* amorphous Ga-Zn-O with Ga:Zn = 1:5, Zn atom (bonded to 4 O; 3.01 Å from the defect) at an O vacancy holding one H (charge -1; as H on metal; the missing O was bonded to 1 Ga and 2 Zn; nearest metals Ga at 1.5 Å, Zn at 1.5 Å, Zn at 1.9 Å, Zn at 3.1 Å and Zn at 3.2 Å): LAK on r²SCAN geometries (remark: such values missed their lab check; a learned potential made the glass; it may ionize in a larger cell; metals trap two of the electrons, and in HSE06 such forms are almost never as stable as charge +1) ⁶⁷Zn quadrupolar coupling constant C_Q 31.4 MHz
* amorphous In-Zn-O with In:Zn = 1:5, Zn atom (bonded to 4 O; 3.22 Å from the defect) at an O vacancy holding one H (charge -1; as H on metal; the missing O was bonded to 1 In and 3 Zn; nearest metals Zn at 1.8 Å, Zn at 2.0 Å, Zn at 2.2 Å, In at 2.7 Å and Zn at 3.0 Å): HSE06 on r²SCAN geometries (remark: such values missed their lab check; a learned potential made the glass; it may ionize in a larger cell; metals trap two of the electrons, and in HSE06 such forms are almost never as stable as charge +1; includes a lasting rearrangement of the glass) ⁶⁷Zn quadrupolar coupling constant C_Q 18.7 MHz